Calculated properties

monoclinic HfO2 (P21/c), F on O's site next to a vacancy of O, charge -2, spin 1/2, on the O site with 4 Hf at a mean 2.20 Å and the O site with 3 Hf at a mean 2.08 Å, about C1 symmetry, nucleus: Hf with 6 O at 2.06 to 2.32 Å, with the most spin by r2SCAN on HSE06 geometries (remark: hardly checked against measurements for such a metal; the orbital term is left out, and may be large; the isotropic part lacks core polarization) => ¹⁷⁷Hf isotropic hyperfine parameter a_iso -1.88 MHz, dipolar ¹⁷⁷Hf hyperfine coupling constant T (A∥ = a_iso + 2T) 6.01 MHz